First-principles data

DFT (PBEsol) gives Fe2Co7Al3 [Immm] a volume of 11.1 Å³/atom.
HSE06 hybrid DFT gives cubic ordered Sc$_{0.75}$Al$_{0.25}$N [P-43m] a volume of 13.3 Å³/atom.